DFT results

[rev-vdW-DF2] hydroxylated m-HfO2(-111) with 2.3 terminal and 2.3 bridging OH groups per nm², band of the N-H stretch of NH bonded to C and Hf (one mode per cell) at the reacting site after the step OH* + aniline → NHPh* + H2O, cell area 1.3 nm² (remark: the product may have lower forms): avg. bond length (stretching bonds) = 1.024 angstrom
[rev-vdW-DF2] clean Ru(0001), band of the C-H stretch of CH2 bonded to C and three Ru (the lower in wavenumber of 2 such; one mode per cell) at the reacting site before the step Et* + H* → C2H6 (earlier: C2H6 dissociates at a bond to H), cell area 1.0 nm²: avg. bond length (stretching bonds) = 1.171 angstrom